[DFT (r2SCAN)] ScMnPt₂ in #47, neutral V(Mn), Mn-rich: E_f = 1.5 eV
[r²SCAN+rVV10] AgAlSeS in #9: crystallographic density Dx = 4.53 g/cc, energy relative to competing phases = 3 meV per atom, E_coh per atom = 3.98 eV per atom